Calculated properties

Mg5S3Se2 (Immm); HSE06; calculated band gap: 2.87 eV
Ca2Rh2SnSiN2 (P21/m); r2SCAN; mean distance from Sn to its nearest neighbour: 1.986 Å
MgY2Sn9 (P4/mmm), neutral H in an interstitial position (H_i), simulation box of 24 atoms; PBEsol; density of states within about 0.4 eV of the Fermi level: 0.474 states/eV per atom
PbFCl-type BaFI(100) slab, 11.5 Å slab; AM05; ionization energy: 4.90 eV